Calculated properties

tetragonal dimagnesium titanate, (001) slab, terminated by a half-occupied layer of Mg, with O beneath, from the bulk band edges | DFT-HSE06 | EA 2.00 eV
Ba5Nb1.5Ta2.5O15 (P-3m1, No. 164), random solid solution | DFT-r2SCAN | ⟨dNN(Nb–O)⟩ 1.96 angstrom | ⟨dNN(Ta–O)⟩ 1.96 angstrom
Sr3SbBO3 (P63/mmc, No. 194), missing oxygen atom (VO) | r²SCAN with HSE06 band edges | PL FWHM (300 K, electron capture, initial charge +1) 0.64 eV
CdZnGe2P4 (I-4), O on P's site | r²SCAN with HSE06 band edges | unpaired-electron count n_unp at a net charge of +1 0.00 | unpaired-electron count n_unp at a net charge of 0 1 | unpaired-electron count n_unp at a net charge of -1 0.00
stannous oxide (Pmn21, No. 31), hydrogen at an interstitial site (H_i) | DFT-HSE06 | (+1/-1) defect level above the top of the valence band 1.66 eV | (+1/-1) defect level below the bottom of the conduction band 0.43 eV
wurtzite zinc(II) oxide (P63mc, No. 186), silver–sulfur complex (AgZn–SO) | PBE0 (remark: the host may rearrange around S_O(+2)) | E_bind (Ag_Zn⁺¹ + S_O⁺² ⇌ (Ag_Zn–S_O)⁺³, positive means attraction) 2.41 eV
LaMg3Bi3 (R-3), Ca on La's site | r²SCAN+rVV10 with HSE06 band edges | (0/-1) defect level above the top of the valence band 0.01 eV | (0/-1) defect level below the bottom of the conduction band 1.03 eV
half-Heusler NiMnSb (F-43m, No. 216), (111) slab, Sb-terminated, with Ni beneath and, on the other side, Mn-terminated, with Ni beneath | DFT-r2SCAN | average surface energy of the two slab faces 1.38 J/m2 | isotropic part of the mean tensile surface stress 0.0 N/m
BaIn2Se4 (barium indium selenide) (Fddd, No. 70), substitutional tin impurity at the indium site (SnIn), 32h position, fractional coordinates 0.12, 0.26, 0.75, optimal growth conditions for forming this defect | r²SCAN+rVV10 with HSE06 band edges | ΔEf(q = +1) with the Fermi energy at the VBM -1.17 eV | ΔEf(q = 0) with the Fermi energy at the VBM 0.69 eV | ΔEf(q = -1) with the Fermi energy at the VBM 2.76 eV
cuprostibite (dicopper antimonide), (101) slab, Cu-terminated, with Cu and Sb beneath | DFT-r2SCAN | out-of-plane displacement of outer copper atoms (positive away from the slab centre) -0.50 angstrom
Gd2Mo4O15 (gadolinium molybdenum oxide) (P-1, No. 2), (1-10) slab, O-terminated, with Gd and O beneath, from the bulk band edges | DFT-r2SCAN | EA 4.20 eV
Ca3SnS4 (calcium tin sulfide) (P4/mmm, No. 123), (001) slab, terminated by a half-occupied layer of SnS, with CaS beneath, from the bulk band edges | DFT-r2SCAN | EA 3.62 eV
monoclinic zirconium oxide (P21/c, No. 14), magnesium–magnesium complex (MgZr–MgZr) | DFT-r2SCAN | E_bind (Mg_Zr⁻² + Mg_Zr⁰ ⇌ (Mg_Zr–Mg_Zr)⁻², positive means attraction) 0.57 eV | E_bind (Mg_Zr⁻² + Mg_Zr⁻² ⇌ (Mg_Zr–Mg_Zr)⁻⁴, positive means attraction) -0.60 eV
BiOSe (I4/mmm, No. 139), (103) slab, terminated by a half-occupied layer of Bi, with OSe beneath | DFT-r2SCAN | isotropic surface stress f (tensile positive) 1.6 N/m
Ca2FeN2 (calcium iron nitride) (C2/m, No. 12), (001) slab, Ca-terminated, with N beneath, from the bulk band edges | DFT-HSE06 | ionization energy 2.92 eV
Rb2Co3S4 (rubidium cobalt sulfide) (Ibam, No. 72), (110) slab, Rb-terminated, with 2 S beneath, from the bulk band edges | DFT-HSE06 | EA 2.38 eV
Y2PdAu intermetallic (P21/m, No. 11), (10-1) slab, Au-terminated, with Y beneath | DFT-r2SCAN | electron work function 3.23 eV
Ba2RuH6 (barium ruthenium hydride) (Fm-3m, No. 225), (111) slab, Ba-terminated, with 3 H beneath, from the bulk band edges | DFT-r2SCAN | ionization energy 2.90 eV
BaKAsO4 (Pnma, No. 62), (210) slab, O-terminated, with O beneath | DFT-r2SCAN | out-of-plane displacement of outer oxygen atoms (positive away from the slab centre) -0.25 angstrom
Al2Ag2TeSe3 (C2, No. 5), substitutional strontium impurity at the silver site (SrAg), in the growth regime where the defect forms most readily | r²SCAN+rVV10 with HSE06 band edges | ΔEf(q = +1) with the Fermi energy at the VBM 0.33 eV | ΔEf(q = 0) with the Fermi energy at the VBM 2.49 eV | ΔEf(q = -1) with the Fermi energy at the VBM 5.38 eV
Bi2MgO4 (bismuth magnesium oxide) (C2/m, No. 12), missing bismuth atom (VBi), in the growth regime where the defect forms most readily | r²SCAN with HSE06 band edges | ΔEf(q = -3) with the Fermi energy at the VBM 7.03 eV
C9H6EuN3O7 (P-1, No. 2) | r²SCAN+rVV10 | first-neighbor distance r(Eu–O) 2.38 angstrom
HgCdS2 (Pmn21), In on Cd's site, in the growth that favours it most | r²SCAN+rVV10 with HSE06 band edges | ΔEf(q = +1) with the Fermi energy at the VBM -0.98 eV | ΔEf(q = 0) with the Fermi energy at the VBM 0.25 eV
LaCa2SbO6 (P21/c, No. 14), (010) slab, O-terminated, with O and O beneath, from the bulk band edges | DFT-HSE06 | EA 1.22 eV
indium gallium zinc oxide (P2/m, No. 10), zinc–vacancy complex (ZnGa–VIn), ordered alloy | DFT-HSE06 (remark: Zn_Ga–v_In can rearrange into a lower defect) | E_bind (Zn_Ga⁻¹ + v_In⁻² ⇌ (Zn_Ga–v_In)⁻³, positive means attraction) -0.47 eV
monoclinic hafnium dioxide, silicon–tungsten complex (SiHf–WHf) | DFT-r2SCAN (remark: some electrons of Si_Hf–W_Hf(-3) may be the host's own) | (-2/-3) defect level above the top of the valence band 4.74 eV | (-3/-4) defect level above the top of the valence band 4.81 eV
potassium orthostannate (P-1, No. 2), substitutional vanadium impurity at the tin site | r²SCAN with HSE06 band edges (remark: further charges may be stable; Its formation energy is below zero at every Fermi level, so either the crystal takes up this defect in bulk, or a competing phase that would limit it isn't listed) | full width at half maximum of the emission band at 300 K for hole capture at charge 0 0.72 eV
bismuth nickel manganese oxide (P21/c, No. 14), (010) slab, O-terminated, with O beneath, from the bulk band edges | DFT-HSE06 | EA 4.30 eV
silver cobaltite (P63/mmc, No. 194), hydrogen at an interstitial site (H_i) | r²SCAN with HSE06 band edges (remark: further charges may be stable) | unpaired-electron count n_unp at a net charge of +1 0.00 | unpaired-electron count n_unp at a net charge of 0 1
BaGe0.125Si0.875O3 (P212121, No. 19), random solid solution | DFT-r2SCAN | E_f -3.13 eV per atom
Sc4AsS2 (Cmcm), (100) surface, ending in Sc4AsS2 over Sc4AsS2 | DFT-r2SCAN | isotropic surface stress f (tensile positive) 0.8 N/m
Cu2ZnGeTe4 (I-4) | r²SCAN+rVV10 | E_f -0.21 eV per atom